{"formula": "α-PbO2-type TiO2 supercell (12 formula units) containing 1 Ba on the Ti sublattice and 1 oxygen vacancy", "case": "lowest arrangement found, stress-free, space group P1", "xc": "HSE06 on r2SCAN+rVV10 geometries", "remark": "not checked against measurements; the α-PbO2-type cell is probably only metastable; the α-PbO2-type cell is partly reconstructed; the α-PbO2-type cell's phonons weren't tested", "computed VBM–CBM gap [eV]": 4.2}
{"formula": "gaseous BH2(NH3)", "case": "name: amminedihydridoboron", "xc": "binary-encounter-Bethe (BEB) theory on Hartree-Fock orbitals with an ωB97M-V threshold", "remark": "not checked against measurements", "electron-impact ionization rate constant (Maxwellian EEDF, Te = 2 eV) [m³/s]": 1.3e-15, "electron-impact ionization rate constant (Maxwellian EEDF, Te = 3 eV) [m³/s]": 5.1e-15, "electron-impact ionization rate constant (Maxwellian EEDF, Te = 5 eV) [m³/s]": 1.8e-14, "electron-impact ionization rate constant (Maxwellian EEDF, Te = 10 eV) [m³/s]": 6.3e-14}
{"formula": "amorphous InGaZnO4 generated with a cooling rate of 3 K/ps", "case": "O atom (bonded to 2 In and 1 Ga; 3.69 Å from the defect) at interstitial H (charge +1; as a hydroxyl; nearest metals Zn at 2.4 Å, Zn at 2.4 Å, In at 2.6 Å, Zn at 2.7 Å and In at 2.9 Å)", "xc": "r²SCAN", "remark": "such values missed their lab check; a learned potential made the glass", "¹⁷O C_Q [MHz]": 3.88, "ηQ": 0.88}
{"formula": "pristine Ru(0001)", "case": "Mo atom (in ClMoO2; bonded to 2 O and Cl, and to Ru of the surface) of the adsorbed product of the step MoO2Cl2 → MoO2Cl* + Cl*, coverage 0.99 per nm²", "xc": "RPBE ΔSCF on r2SCAN+rVV10 geometries", "remark": "its lab check passed, but had no case like this; its calibration, in a metal, may not carry over; the product may have lower forms; less sure for a transition metal in a compound", "Mo 3d5/2 binding energy (referenced to the Fermi level, calibrated to one measured line) [eV]": 229.25}
{"formula": "silicon (100)-(2×1) with a single hydrogen on each dimer atom", "case": "etch step (*O)(*Si)(*SiH)SiH + HCl(g) → (*O)(*Si)SiHCl + *SiH2 (HCl breaking the Si-Si dimer bond; O inserted in one of its back bonds), 1.18 nm² cell", "xc": "r2SCAN+rVV10", "change in zero-point energy from the adsorbed state to the transition state [eV]": -0.07, "ΔZPE of the transition state relative to the separated reactants [eV]": -0.03, "ΔZPE_ads (before reaction) [eV]": 0.05, "reaction ZPE change, ΔZPE_rxn (product minus separated reactants) [eV]": 0.07}
{"formula": "bare, unpassivated (0001) surface of the α polymorph of Al2O3", "case": "C atom (in CH3; bonded to 3 H, and to Al of the surface) of reacted SiMe3(OMe) (split into C3H9OSi (on Al and O) and CH3 (on Al)), coverage 0.73 per nm²", "xc": "PBEsol ΔSCF on r2SCAN+rVV10 geometries", "remark": "its lab check passed, but had no case like this; other products may be lower", "C 1s binding energy (referenced to the vacuum level of the adsorbate-free surface, calibrated to one measured line) [eV]": 288.21}
{"formula": "Br-loss channel forming GeBrI⁻ in DEA to gaseous GeBr2I", "xc": "PBE0-D3(BJ)//ωB97X-D3(BJ)", "remark": "not checked against measurements", "thermochemical reaction threshold ΔE(0 K) [eV]": -0.08}
{"formula": "wurtzite Al0.67Sc0.33N containing 12.5 at.% yttrium relative to total cations", "case": "stress-free, one quasi-random Al26Sc16Y6N48 cell", "xc": "HSE", "remark": "the same calculation in r2SCAN+rVV10 missed its lab check", "ε∞ perpendicular to c": 5.00, "extraordinary component of the high-frequency dielectric tensor, E ∥ c": 5.21}
{"formula": "gas-phase reaction Al(CH3CH(CH2)CH3)2(CH2CHCH2) → Al(CH3CH(CH2)CH3)2 + CH2CHCH2", "xc": "a collision-limit estimate on PBE0-D3(BJ) with Lindemann falloff", "remark": "not checked against measurements", "common logarithm of an upper bound to k in s⁻¹ at 300 °C, N2 bath gas at 100 Pa": -5.5}
{"formula": "cation-codoped polar orthorhombic HfO2 containing Y (12.5% of cation sites) and Nb (12.5% of cation sites)", "case": "stress-free, one quasi-random Hf24Y4Nb4O64 cell, single domain, axis 1 the long one and 3 along the polarization as counted from fluorite", "xc": "LDA", "remark": "not checked against measurements", "second-order elastic constant C44 [GPa]": 89, "second-order elastic constant C55 [GPa]": 92, "second-order elastic constant C66 [GPa]": 133}
{"formula": "β-Si3N4(0001) facet functionalized with F at 6.0/nm² and NH at 6.0/nm²", "case": "reaction Si* + F* + CH3OH(g) → Si(OCH3)* + HF(g) at a top Si atom (originally bonded to 3 N and 1 F), 1.50 nm² cell", "xc": "rev-vdW-DF2//r2SCAN+rVV10", "remark": "not checked against measurements", "energy of reaction for ligand uptake [eV]": 0.36}
{"formula": "O interstitial in amorphous In-Ga-Zn-O (In:Ga:Zn = 3:1:1)", "case": "at a site where it rests at charge 0 as a peroxide ion, with O bonded to Zn at 2.01 Å, Zn at 2.01 Å, Zn at 2.09 Å, and O bonded to Zn at 1.95 Å, In at 2.42 Å, Zn at 2.46 Å", "xc": "r²SCAN", "remark": "a learned potential made the glass; not checked against measurements, and a related check on crystals missed; a single hole may be bound too weakly; one site in one model", "defect correlation energy U_eff [eV]": -0.16}
{"formula": "cadmoselite (CdSe)", "case": "nitrogen substitutional on selenium (N_Se)", "xc": "r2SCAN+rVV10 with HSE06 band edges + a polaron self-interaction correction", "remark": "spin-orbit coupling matters here, and is left out; may be too deep; this method missed its lab check", "acceptor level (−/0) above Ev [eV]": 0.18, "acceptor level (−/0) below Ec [eV]": 1.40}
{"formula": "aqueous-phase Si–O bond scission by H3PO4 + H3O⁺ in the SiO2 model cluster Si(OH)2F-OSi(OH)3", "case": "3 further explicit waters, etchant at 1 mol/L, its parts already together, associative path", "xc": "PBE0-D3(BJ)/SMD//B3LYP-D4", "remark": "this method missed its lab check; the change with temperature is unreliable", "common logarithm of the transition-state theory (TST) rate per bond per second with 1 molar pre-associated etchant at 80 °C": 3.4, "common logarithm of the transition-state theory (TST) rate per bond per second with 1 molar pre-associated etchant at 160 °C": 3.0}
{"formula": "gaseous trichlorosilane (SiHCl3)", "case": "Si atom (bonded to H and 3 Cl), isolated molecule", "xc": "PBEsol ΔSCF on r2SCAN+rVV10 geometries", "Si 2p3/2 ionization potential (IP, relative to vacuum, aligned to one experimental line) [eV]": 109.38, "shift in Si 2p3/2 core ionisation energy relative to silicon attached to 4 H in SiH4 gas [eV]": 2.28}
{"formula": "Al", "sg": "Fm-3m", "case": "Al-site Pt at the energy barrier top for 1/6[11-2] shear on (111)", "xc": "RPBE on r2SCAN geometries", "remark": "not checked against measurements", "segregation energy at the site closest to the fault plane (negative = bound) [eV]": -0.011, "ΔE_seg (most favorable site near the fault, negative = segregation favored) [eV]": -0.045}
{"formula": "SiO2(101) surface (α-cristobalite) bearing 4.9 OH/nm² as single silanols", "case": "reaction Al-O-H* + Hf(NMe2)4 → Al-O-Hf(NMe2)3* + HNMe2 (next cycle's ligand exchange; following O-H* + AlMe3 → O-AlMe2* + CH4 and then O-AlMe2* + H2O → O-AlMe(OH)* + CH4 and then O-AlMe(OH)* + H2O → O-Al(OH)2* + CH4; the grafted Al is bonded to one O and one OH of the surface), 1.63 nm² cell", "xc": "ωB97M-V//r2SCAN+rVV10", "remark": "r2SCAN+rVV10 missed its lab check on barriers; a barrierless path may exist; a higher saddle may lie on the way; a lower path may exist; other bonds change too", "activation barrier relative to the adsorbed state [eV]": 0.71, "apparent activation energy (TS relative to the separated reactants) [eV]": -1.44, "Eb,rev referenced to the adsorbed products [eV]": 0.92, "energetic span of the reaction path, desorption included (largest rise from any state to a later one) [eV]": 1.63}
{"formula": "an O vacancy with added F near the interface of amorphous HfO2 on amorphous InGaZn4O7", "case": "2.7 Å into the amorphous InGaZn4O7 from interface 1", "xc": "HSE", "remark": "one site in one model; includes a wider rearrangement of the stack; a lower structure may be missing; not checked against measurements", "E_reaction (passivation, F2 reservoir) at EF = E_midgap of amorphous InGaZn4O7, negative for exothermic [eV]": -2.47, "energy of reaction for passivation from HF with 1/2 H2 given off, Fermi energy at midgap of amorphous InGaZn4O7 (negative = exothermic) [eV]": 0.43}
{"formula": "bare RuAl(110)", "case": "C atom (in C2H5N; bonded to 3 H and N) of reacted Ta(NMe2)5 (split into C8H24N4Ta (on Al and Ru), C2H5N (on Al and Ru) and H (on Ru)), coverage 1.00 per nm²", "xc": "PBEsol ΔSCF on r2SCAN+rVV10 geometries", "remark": "its lab check passed, but had no case like this; other products may be lower", "C 1s binding energy (referenced to the Fermi level, calibrated to one measured line) [eV]": 285.71}
{"formula": "gas-phase reaction Al(Me-amd)Cl2 → Al(Me-amd)Cl + Cl", "case": "Me-amd: N,N'-dimethylacetamidinate", "xc": "a collision-limit estimate on ωB97M-V//PBE0-D3(BJ) with Lindemann falloff", "remark": "not checked against measurements", "common logarithm of an upper bound to k in s⁻¹ at 300 °C, N2 bath gas at 100 Pa": -31.1}
{"formula": "dissociation of gaseous GeH3(CF3) into GeH3 and CF3", "xc": "ωB97M-V//ωB97X-D3(BJ)", "remark": "not checked against measurements", "ΔE_diss(0 K) [eV]": 3.31}
{"formula": "freestanding (001)-oriented monoclinic Hf0.5Zr0.5O2 (P21/c) thin film with a thickness of 4 cation layers", "case": "Hf and Zr in alternate planes, with 2 × (O replaced by 2 F) on each face per 27 Å² cell", "xc": "r2SCAN+rVV10", "remark": "not checked against measurements", "mean bond length of F bound to 1 cation (at the face with the lower vacuum level) [Å]": 1.89, "mean Bader charge of F bound to 1 cation (at the face with the lower vacuum level) [e]": -0.65, "mean d(M–F_2c) on the lower-E_vac face [Å]": 2.09, "mean net Bader charge of F with 2 nearest-neighbor cations at the face with the lower E_vac [e]": -0.74, "mean d(M–O_3c) on the lower-E_vac face [Å]": 2.10, "mean net Bader charge of O with 3 nearest-neighbor cations at the face with the lower E_vac [e]": -1.30}
{"formula": "initially bare TiN(100), after adsorbing 16.8 O per nm²", "case": "removal of one surface atom as NO(g), 0.71 nm² cell", "xc": "r2SCAN+rVV10", "remark": "not checked against measurements; a rebuilt layer, which a real surface needn't reach; an upper bound; the slab may be too thin", "removal energy at the easiest site found, with any ligands taken from the surface [eV]": 5.57}
{"formula": "Si2H6(ads) → SiH3SiH2(ads) + H(ads) on Mo(110) at a F precoverage of 7.1 nm⁻²", "case": "1.12 nm² cell", "xc": "r2SCAN+rVV10//rev-vdW-DF2", "remark": "not checked against measurements; the layer rearranges into a higher form than its reference, and a lower one may exist; an adsorbate has partly split; an adsorbed state may be short-lived; it may split as it lands", "energy change of the surface reaction, each species adsorbed on its own [eV]": -1.31}